First-principles data

amorphous SiO2 with 4.1 × 10¹⁴ OH groups/cm², reaction O-H* + O-BH2* → (O)2BH* + H2 (later ligand exchange; following O-H* + BH3 → O-BH2* + H2; the grafted B is bonded to one O and one OH of the surface), calculated in a cell of 1.45 square nanometers by transition-state theory on rev-vdW-DF2//r2SCAN+rVV10 (remark: r2SCAN+rVV10 missed its lab check on barriers; one patch of a glass that a learned potential made) → common logarithm of the barrier-crossing rate coefficient in s⁻¹ at 100 °C 1.4, common logarithm of the barrier-crossing rate coefficient in s⁻¹ at 200 °C 3.8, common logarithm of the barrier-crossing rate coefficient in s⁻¹ at 300 °C 5.4, common logarithm of the barrier-crossing rate coefficient in s⁻¹ at 400 °C 6.5
diamond cubic Si (Fd-3m, #227), Pt–Sn defect pair (Pt(Si)–Sn(Si)), charge -1, spin 1/2, about C1 symmetry, nucleus: Si with 4 Si at 2.31 to 2.36 Å, 3.88 Å from the atom with the most spin by PBEsol on HSE06 geometries (remark: not a gapped ground state in this method; sensitive to the k-mesh) → atomic spin population (Voronoi partitioning) 0.010 electrons
gas-phase oxidative-addition pathway from RhCl(PF3) + GeH4 to RhH(GeH3)Cl(PF3) by CCSD(T)//ωB97X-D3(BJ) (remark: the same calculation in ωB97M-V missed its lab check on transition metals' reaction enthalpies) → reaction enthalpy ΔH_r (298 K) -198.6 kJ mol⁻¹
zinc-blende GaAs (F-43m), Ga on As's site next to interstitial H, charge -1, atom: Ga with 1 H at 1.67 Å and 4 Ga at 2.35 to 3.00 Å, part of the defect by r2SCAN ΔSCF (remark: such values missed their lab check, which had only other elements; one k-point can split like atoms by about 0.3 eV) → Ga 2p BE shift vs. pristine crystal -1.42 eV, initial-state Ga 2p binding-energy shift with respect to the pristine crystal -1.19 eV, ΔE_B(Ga 2p) due to final-state effects (vs. the pristine host) -0.23 eV